{"compound": "monoclinic ClCsHORb", "space_group": "No. 8", "method": "r²SCAN", "conduction-band effective mass [m0]": 0.44}
{"compound": "orthorhombic Ca3Ge2Sr", "space_group": "No. 26", "method": "r²SCAN+D3(BJ)-ATM", "conduction-band effective mass [m0]": 0.25}
{"compound": "tetragonal CdGeK2S4", "space_group": "No. 121", "method": "SCAN", "conduction-band effective mass [m0]": 0.59}
{"compound": "orthorhombic Be2HgSeTe3Zn", "space_group": "No. 25", "method": "GGA-PBEsol", "conduction-band effective mass [m0]": 0.18}
{"compound": "monoclinic I4MgV", "space_group": "No. 10", "method": "HSE06+D3", "conduction-band effective mass [m0]": 0.50}
{"compound": "rhombohedral HfPtSe6Sn", "space_group": "No. 146", "system": "2D form, N = 3 layers", "method": "r²SCAN+D3(BJ)", "conduction-band effective mass [m0]": 1.47}
{"compound": "orthorhombic BrPoSc", "space_group": "No. 59", "method": "r²SCAN+D3(BJ)", "conduction-band effective mass [m0]": 0.98}
{"compound": "In3SbS6", "space_group": "P21/m", "method": "HSE", "conduction-band effective mass [m0]": 0.44}